Computed values

## Tl₂₄Zn₇GeCl₄₀ (I-4m2)
HSEsol results
total magnetic moment per atom: 0.0 μ_B/atom

## Y8Al7VO24 (P-1)
r2SCAN0 results
calculated E_gap: 4.5 eV

## Ba₆HfO₈ (Fm-3m)
r²SCAN results
cell volume per atom: 21 Å3/atom

## Tl₂Mn₃F₈ (Cmmm)
r2SCAN+U results
maximum local magnetic moment: 4.23 μB
μ_0M_s: 0.00 T
lowest energy among non-FM spin configurations, referenced to FM: -22 meV per magnetic atom

## SrCu₃Si₂ (C2/m)
r²SCAN results
average energy of a set of vacancies: 1.32 eV

## Y2Ni4GaGe3 (P-4m2)
r2SCAN+rVV10 results
total magnetic moment per atom: 0.0 μ_B/atom

## magnetoplumbite-type SrGa₁₂O₁₉
HSE results
calculated E_gap: 4.0 eV

## Fe4Co (I4/mmm), (100) surface
r²SCAN results
γ_surf: 2.7 J/m²

## (111) BaPbP surface (P4/nmm)
r²SCAN results
workfunction: 3.3 eV

## Sr₃P₂ (I-42d)
r2SCAN+rVV10 results
total magnetic moment per atom: 0.0 μ_B/atom

## rhombohedral BiFeO₃ (R3c)
r2SCAN+rVV10 results
flatness of the equilibrium crystal habit: 1

## ordered Mg₀.₂Cd₀.₈Te (I-4m2)
the study of doping limits (r2SCAN+rVV10, against HSE06's band edges) results
n-type doping limit below the CBM: -0.13 eV
p-type doping limit above the VBM: -0.02 eV